Simulation summary

Formula & Space group & Theory & Remark & Result \\
\hline
LaB$_2$C$_4$ & Cmmm & PBEsol, quasi-harmonic to first order & - & mean linear thermal expansion at 300 K by PBEsol 4.1 10⁻⁶/K; mean linear thermal expansion from 300 to 1000 K by PBEsol 5.3 10⁻⁶/K; mean Grüneisen parameter at 300 K by PBEsol 0.82; thermal pressure coefficient at 300 K by PBEsol 1.52 MPa/K \\
Ag$_3$In$_3$Te$_4$I$_4$ & P$\bar{4}$ & r2SCAN+rVV10 & - & density-of-states mass of the electrons 0.18 mₑ; electron mass in the lightest direction 0.18 mₑ; electron mass in the heaviest direction 0.22 mₑ; electrons' distance to the next band at their edge 0.80 eV; density-of-states mass of the holes 1.90 mₑ; hole mass in the lightest direction 0.61 mₑ \\
Cs$_2$GeCl$_4$ & Fmm2 & r2SCAN+rVV10 & without LO-TO splitting & highest zone-center phonon 209 cm⁻¹ \\
ZrAs$_2$ (zirconium diarsenide) & P4/nmm & r²SCAN & - & phonon-limited resistivity at 300 K 24.5 μΩ cm \\